Simulation summary

the intermediate in the aqueous cleavage of the Si-C bond of Si(OH)F2-CH2SiH3 (a cluster model of SiC or SiCO) by water (helped by ethylenediamine) (3 further explicit waters, etchant at 1 mol/L, associative path; at this point: adduct) was studied in ωB97M-V/SMD//B3LYP-D4, where its Si(central)–C(leaving) Wiberg index equals 0.73, its central Si atomic charge (IAO) equals 1.84 e and its IAO partial charge of the leaving carbon atom equals -1.12 e.
the first transition state in aqueous cleavage of the Si-C bond of Si(OH)3-CH3 (cluster model of a low-k organosilicate) by OH⁻ (4 further explicit waters, etchant at 1 mol/L, associative path; at this point: Si-O forms) was studied in ωB97M-V/SMD//B3LYP-D4, where its Si(central)–C(leaving) Wiberg index equals 0.79, its central Si atomic charge (IAO) equals 1.79 e, its IAO partial charge of the leaving carbon atom equals -0.92 e and its Wiberg bond order of the Si–O bond being formed equals 0.23.
Within ωB97M-V/SMD//B3LYP-D4, the second transition state in the aqueous cleavage of the Si-C bond of Si(OH)3-CH2Si(OH)3 (a cluster model of SiC or SiCO) by HF2⁻ (3 further explicit waters, etchant at 1 mol/L, associative path; at this point: Si-C breaks and H transfer) is found to have a Si(central)–C(leaving) Wiberg index of 0.15, a central Si atomic charge (IAO) of 1.94 e and an IAO partial charge of the leaving carbon atom of -1.29 e.